TASK gives hydrogen interstitial near the heterointerface of an amorphous SiO2 film on amorphous InGaZnO4 (1.5 Å into the amorphous SiO2 from interface 1, bonded to 1 O at charge +1, bonded to 1 In + 1 Zn at charge -1) (remark: one site in one model; shallow levels aren't counted) a Fermi-level-independent charge state in the band gap of amorphous InGaZnO4 of 1 e.